We ran HISS on an N dangling bond backed by three Ga, with the N replaced by Se, near the SiO₂/polar GaN interfaces (1.0 Å from the SiO₂/N-face GaN(0001̄) interface (interface 2), on the GaN side) (remark: one site in one model; shallow levels aren't counted; includes a wider rearrangement of the stack; its depth differs with its charge) and found that its equilibrium trap charge state with the Fermi level at Ev of GaN is 2 e and its stable defect charge state at EF = EC of GaN is 0.00 e.

We ran HSE on S on N's site with added H near the interface of Si3N4 on the polar faces of GaN (3.9 Å into the GaN from interface 1, the Ga face, (0001), of GaN against Si3N4) (remark: one site in one model; shallow levels aren't counted) and found that its equilibrium trap charge state with the Fermi level at Ev of GaN is 2 e and its stable defect charge state at EF = EC of GaN is 0.00 e.